With LAK ΔSCF on r2SCAN geometries, we obtain for an In atom (with a share of the trapped electrons; neighbours O at 2.20, 2.25, 2.41 and 2.44 Å; nearest metal Zn at 2.67 Å; 2.06 Å from the defect) at an O vacancy holding one H (charge -1; as H on metal; the missing O was bonded to 2 In, 1 Ga and 1 Zn; nearest metals In at 2.1 Å, Ga at 2.1 Å, Zn at 2.2 Å, In at 2.3 Å and Zn at 3.3 Å) in InGaZnO₄ (amorphous) (remark: not checked against measurements; a learned potential made the glass; it may ionize in a larger cell; metals trap two of the electrons, and in HSE06 such forms are almost never as stable as charge +1; without the cell's charged background, about 0.2 eV higher per unit of positive charge) a core-level In 3d binding-energy shift (relative to its element's mean in the defect-free film) of -0.57 eV.